Crystal; Space group; Theory; Result
UTeBr3; P2/c; r2SCAN+rVV10; "mean energy of the filled tellurium 5p states measured from the valence band edge -1.90 eV; Br 4p PDOS per atom integrated over occupied states 5.2; mean energy of the filled bromine 4p states measured from the valence band edge -3.02 eV"
CaAgBiSe3; P21/m; r2SCAN+rVV10; mean energy of the filled selenium 4p states measured from the valence band edge -2.42 eV
K3LiTl2I6; C2/m; r2SCAN+rVV10; mean energy of the filled iodine 5p states measured from the valence band edge -1.31 eV
KLiUTe3; Cmcm; r2SCAN+rVV10; "mean energy of the filled tellurium 5s states measured from the valence band edge -10.27 eV; Te 5p PDOS per atom integrated over occupied states 4.6; mean energy of the filled tellurium 5p states measured from the valence band edge -1.84 eV"
KYCdBr6; P-31c; r2SCAN+rVV10; mean energy of the filled bromine 4p states measured from the valence band edge -1.07 eV
K2ZrTeS2; Cmcm; r2SCAN+rVV10; "mean energy of the filled tellurium 5p states measured from the valence band edge -1.27 eV; S 3p PDOS per atom integrated over occupied states 4.9; mean energy of the filled sulfur 3p states measured from the valence band edge -2.60 eV"
NpI2Cl5; P-1; r2SCAN+rVV10; mean energy of the filled chlorine 3p states measured from the valence band edge -2.32 eV
NaAgHfTe3; P21/m; r2SCAN+rVV10; mean energy of the filled tellurium 5p states measured from the valence band edge -2.77 eV
BeCdSn2As4; I-42m; r2SCAN+rVV10; "mean energy of the filled arsenic 4s states measured from the valence band edge -10.90 eV; As 4p PDOS per atom integrated over occupied states 3.8; mean energy of the filled arsenic 4p states measured from the valence band edge -2.75 eV"
LaIrAs2; R-3m; r2SCAN meta-GGA; "mean energy of the filled arsenic 4s states measured from the valence band edge -11.82 eV; As 4p PDOS per atom integrated over occupied states 3.5; mean energy of the filled arsenic 4p states measured from the valence band edge -4.08 eV"
Cs2TaNiS4; Fddd; r2SCAN+rVV10; mean energy of the filled sulfur 3p states measured from the valence band edge -3.20 eV
CsYVBr6; P312; r2SCAN+U+rVV10; mean energy of the filled bromine 4p states measured from the valence band edge -2.75 eV
Tl2TcI4Br2; C2/m; r2SCAN+rVV10; "mean energy of the filled iodine 5p states measured from the valence band edge -1.69 eV; Br 4p PDOS per atom integrated over occupied states 5.3; mean energy of the filled bromine 4p states measured from the valence band edge -2.27 eV"
AuPuI6; P-1; r2SCAN+rVV10; mean energy of the filled iodine 5p states measured from the valence band edge -2.09 eV
KMgNpCl6; P-31c; r2SCAN+U; mean energy of the filled chlorine 3p states measured from the valence band edge -3.07 eV
CsCdCmTe3; Cmcm; r2SCAN+rVV10; "center of gravity of occupied Cm 5f states relative to the valence band edge Ev -3.16 eV; Te 5s PDOS per atom integrated over occupied states 1.8; mean energy of the filled tellurium 5s states measured from the valence band edge -10.34 eV; Te 5p PDOS per atom integrated over occupied states 4.8; mean energy of the filled tellurium 5p states measured from the valence band edge -1.68 eV"
Ba5In2Sb6; Pbam; r2SCAN+rVV10; "mean energy of the filled antimony 5s states measured from the valence band edge -8.74 eV; Sb 5p PDOS per atom integrated over occupied states 4.3; mean energy of the filled antimony 5p states measured from the valence band edge -1.74 eV"
Rb2CaEuBi2; P-4m2; r2SCAN+rVV10; "mean energy of the filled bismuth 6s states measured from the valence band edge -10.32 eV; Bi 6p PDOS per atom integrated over occupied states 4.4; mean energy of the filled bismuth 6p states measured from the valence band edge -1.73 eV"
K2Tl3InI6; C2/m; r2SCAN+rVV10; "mean energy of the filled indium 5s states measured from the valence band edge -2.81 eV; In 5p PDOS per atom integrated over occupied states 1.0; I 5p PDOS per atom integrated over occupied states 5.4; mean energy of the filled iodine 5p states measured from the valence band edge -2.01 eV"
CsSrNpBr6; P-31c; r2SCAN+U; mean energy of the filled bromine 4p states measured from the valence band edge -2.27 eV
RbTl2BiBr6; R3; r2SCAN+rVV10; "mean energy of the filled bismuth 6s states measured from the valence band edge -9.33 eV; Bi 6p PDOS per atom integrated over occupied states 2.0; Br 4p PDOS per atom integrated over occupied states 5.4; mean energy of the filled bromine 4p states measured from the valence band edge -1.37 eV"
Nb2SiTe4; P-1; r2SCAN+rVV10; mean energy of the filled tellurium 5p states measured from the valence band edge -3.31 eV
Ba2UAs3; C2/m; r2SCAN+rVV10; "mean energy of the filled arsenic 4s states measured from the valence band edge -9.11 eV; As 4p PDOS per atom integrated over occupied states 4.2; mean energy of the filled arsenic 4p states measured from the valence band edge -1.15 eV"
La2ZnSnS5; Cmc21; r2SCAN meta-GGA; "mean energy of the filled tin 5s states measured from the valence band edge -5.15 eV; Sn 5p PDOS per atom integrated over occupied states 1.6; S 3p PDOS per atom integrated over occupied states 4.7; mean energy of the filled sulfur 3p states measured from the valence band edge -3.05 eV"